Calculated properties

Mg2SiO4 (space group Fd-3m), -3.6% biaxial strain in the (001) plane, other dimensions held by PBEsol => wavenumber of the lowest-lying optical phonon at the Brillouin zone centre (negative if imaginary) 205.9 1/cm, orientationally averaged electronic relative permittivity εr,∞ 3.073, directionally averaged long-wavelength refractive index 1.753, ne − no 0.015; vs experiment: unstrained Mg2SiO4 (forsterite): refractive index = 1.67 (at 589 nm, single value for birefringent crystal); unstrained Mg2SiO4 (forsterite, Pnma): size of the birefringence = 0.035 (at 589 nm, gamma minus alpha)
ordered PbSi0.25Ge0.75 (space group R3m) by r2SCAN => wavenumber of the lowest-lying optical phonon at the Brillouin zone centre (negative if imaginary) 11.08 1/cm
Mg2PbGeN4 (space group Pmn21) by r2SCAN => wavenumber of the lowest-lying optical phonon at the Brillouin zone centre (negative if imaginary) 78.59 1/cm
MoZrTa2Si2 (space group Fmm2) by PET-MAD-S 1.6 (machine-learned potential) => wavenumber of the lowest-lying optical phonon at the Brillouin zone centre (negative if imaginary) 118.9 1/cm
Sc2GeTe (space group P6_3/mmc) by MACE-MPA-0 (machine-learned potential) => wavenumber of the lowest-lying optical phonon at the Brillouin zone centre (negative if imaginary) 74.95 1/cm
potassium copper chloride KCuCl2 (space group I-42d) by rev-vdW-DF2 (remark: doubtful: it relaxed to a cell whose proportions differ from the given one's by over 8%) => wavenumber of the lowest-lying optical phonon at the Brillouin zone centre (negative if imaginary) 51.75 1/cm
NaLi3Be2S4 (space group Cm), at 8 GPa by PBEsol => wavenumber of the lowest-lying optical phonon at the Brillouin zone centre (negative if imaginary) 150.2 1/cm
Co-Al compound CoAl2 (space group Fm-3m), on the lattice of PtAl2 by HSE06 (remark: doubtful) => wavenumber of the lowest-lying optical phonon at the Brillouin zone centre (negative if imaginary) 259.3 1/cm